Computed values

With PET-OMat-S (machine-learned potential), we obtain for PdRu$_{7}$Si$_{4}$ in I$\bar{4}$2m, #121 (in the unit cell of PdPt$_{7}$Si$_{4}$) a lowest optical phonon at the zone centre (negative if imaginary) of 98.48 cm⁻¹.
With DFT-LDA, we obtain for MgAgAs-type TiPtGe (uniaxial [001] strain of +2%, laterally clamped) a lowest optical phonon at the zone centre (negative if imaginary) of 192.9 cm⁻¹.
Calculations on CsKLi$_{2}$Te$_{2}$ in P4mm, #99 with PET-OMat-S (machine-learned potential) yield a lowest optical phonon at the zone centre (negative if imaginary) of 53.88 cm⁻¹, a mean lattice thermal conductivity at 300 K of 0.913 W/(m K), a lattice thermal conductivity across the c axis at 300 K of 1.145 W/(m K), a lattice thermal conductivity along the c axis at 300 K of 0.447 W/(m K) and a mean lattice thermal conductivity at 300 K with a single isotope of each element of 0.919 W/(m K).
With PET-OMAD-S (machine-learned potential), we obtain for ordered Ba$_{0.5}$Ca$_{0.5}$InN in Imma (same cell size and shape as BaSrIn$_2$N$_2$) a lowest optical phonon at the zone centre (negative if imaginary) of -156.8 cm⁻¹.
With Stillinger-Weber (force field), we obtain for CdHg5Se2Te4 in Cm (at 1 GPa) a lowest optical phonon at the zone centre (negative if imaginary) of 37.68 cm⁻¹.
With GGA-PBEsol, we obtain for Ba$_{5}$Ta$_{4}$O$_{15}$ in P$\bar{3}$m1, #164 (+1% biaxial strain parallel to (0001)) a lowest optical phonon at the zone centre (negative if imaginary) of 59.73 cm⁻¹, a mean electronic relative permittivity of 4.836, a long-wavelength refractive index (mean over directions) of 2.199 and a birefringence (extraordinary less ordinary index) of -0.124.
With r²SCAN, we obtain for InAl$_{4}$AsSb$_{4}$ in R3m, #160 (in the unit cell of InGa$_{4}$AsSb$_{4}$) a lowest optical phonon at the zone centre (negative if imaginary) of 32.17 cm⁻¹.
Calculations on L21 MnRu$_{2}$Sb with HSE yield a lowest optical phonon at the zone centre (negative if imaginary) of 198.6 cm⁻¹.